Computed values

When Ga4AlP5(11-20) (space group R3m) (5.8 Å thick film) is calculated with PET-OMat-S (machine-learned potential), the surface energy is 0.82 J/m².

We ran HSE06 on Ga substituting for Cd in Mg3CdO4 (space group Cmmm) (1 in 4) and found that its computed widest gap near the Fermi level is 3.557 eV and its computed gap between filled and empty levels is 0.000 eV.

We ran PET-OMat-S (machine-learned potential) on Pd substituting for As in Cu3AsSe4 (space group I-42m) (1 in 4) and found that its substitution energy is 0.22 eV.

When Ti4MoIr5(101) (space group P4/mmm) (8.5 Å thick film) is calculated with r2SCAN, the mean distance to the nearest neighbour is 2.573 Å, the distance between the film's outermost nuclei is 8.167 Å and the shortest distance between two atoms is 2.490 Å.

When cobalt phosphoselenide(100) (space group P21/c) (11.1 Å thick film) is calculated with r²SCAN+rVV10, the computed band gap is 0.41 eV.

We ran MACE-MPA-0 (machine-learned potential) on Sc2Co4MgZn (space group Amm2) and found that its volume is 14.0 Å³ per atom.

When a (11-20) slab of potassium hexafluoroplatinate(V) (space group R-3m) (11.4 Å thick film) is calculated with PBEsol, the density of states within about 0.2 eV of the Fermi level is 1.557 states/eV per atom.

When Ni2Fe2Co3 (space group Cm) is calculated with PBEsol+DMFT, the largest lasting moment of a d shell in the paramagnet is 1.585 μB, the largest instantaneous moment of a d shell is 2.286 μB and the mass enhancement of the quasiparticles is 2.421.